{"compound": "CrMo3C2N2", "space_group": "P3m1", "method": "PBEsol+DMFT", "largest long-lived d-shell local moment in the paramagnetic state [μB]": 0.164, "largest equal-time local magnetic moment of any d shell [μB]": 1.901, "mass enhancement factor": 1.149}
{"compound": "ZrPdSb", "space_group": "Pnma", "method": "PBEsol+DMFT", "largest long-lived d-shell local moment in the paramagnetic state [μB]": 0.000, "largest equal-time local magnetic moment of any d shell [μB]": 0.705, "mass enhancement factor": 1.005}
{"compound": "CsVP2S7", "space_group": "C2", "method": "PBEsol+DMFT", "largest long-lived d-shell local moment in the paramagnetic state [μB]": 2.053, "largest equal-time local magnetic moment of any d shell [μB]": 2.356}
{"compound": "AgNi2Pd2Sn", "space_group": "Imm2", "method": "PBEsol+DMFT", "largest long-lived d-shell local moment in the paramagnetic state [μB]": 0.566, "largest equal-time local magnetic moment of any d shell [μB]": 1.022, "mass enhancement factor": 2.927}
{"compound": "Sc3RuGa2Zn3", "space_group": "P-62m", "method": "PBEsol+DMFT", "largest long-lived d-shell local moment in the paramagnetic state [μB]": 0.084, "largest equal-time local magnetic moment of any d shell [μB]": 1.394, "mass enhancement factor": 1.031}
{"compound": "Ni2GeO4", "space_group": "Fd-3m", "system": "Sn substituting for Ni, 25% Sn", "method": "PBEsol+DMFT", "largest long-lived d-shell local moment in the paramagnetic state [μB]": 1.901, "largest equal-time local magnetic moment of any d shell [μB]": 1.933}
{"compound": "Ca3Cu2O5", "space_group": "Immm", "method": "PBEsol+DMFT", "largest long-lived d-shell local moment in the paramagnetic state [μB]": 0.508, "largest equal-time local magnetic moment of any d shell [μB]": 0.857, "mass enhancement factor": 4.799}
{"compound": "NiTe", "space_group": "I4/m", "method": "PBEsol+DMFT", "largest long-lived d-shell local moment in the paramagnetic state [μB]": 0.092, "largest equal-time local magnetic moment of any d shell [μB]": 0.983, "mass enhancement factor": 1.320}
{"compound": "YMn2Ga2C", "space_group": "P4/mmm", "method": "PBEsol+DMFT", "largest long-lived d-shell local moment in the paramagnetic state [μB]": 1.366, "largest equal-time local magnetic moment of any d shell [μB]": 2.361}
{"compound": "IrCoGe4", "space_group": "P4/mmm", "system": "(101) surface, 6.6 Å film", "method": "PBEsol+DMFT", "largest long-lived d-shell local moment in the paramagnetic state [μB]": 0.155, "largest equal-time local magnetic moment of any d shell [μB]": 1.371, "mass enhancement factor": 1.130}
{"compound": "Hf6CoGa2", "space_group": "P-62m", "system": "Hf-site Mo (13-fold site), 8.33% Mo-doped", "method": "PBEsol+DMFT", "largest long-lived d-shell local moment in the paramagnetic state [μB]": 0.149, "largest equal-time local magnetic moment of any d shell [μB]": 1.839}
{"compound": "CuMoO4-III", "space_group": "P-1", "system": "Mo-site Ru, on 1 of 4 sublattice sites", "method": "PBEsol+DMFT", "remark": "not the ground state", "largest long-lived d-shell local moment in the paramagnetic state [μB]": 1.313, "largest equal-time local magnetic moment of any d shell [μB]": 2.022}